Calculations on diffusion of the pair of substitutional C and a vacancy on Si sites along the (113) twin boundary in C54 TiSi2 (a shortest, c longest) with r²SCAN (remark: not checked against measurements; may depend on the cell's width) yield a segregation energy from the same defect in bulk TiSi2 (negative if bound) of -2.58 eV. With r²SCAN, we obtain for diffusion of the interstitial H along the coincidence interface of C54 TiSi2(001) with bcc Ta(110) (matched at 6:15 surface cells, rotated by 10.7°, Ta strained by 1.6% and 0.2%, with a the shortest axis and c the longest) (remark: this method missed its lab check; an idealized interface) a segregation energy from the same defect in bulk TiSi2 (negative if bound) of -0.94 eV.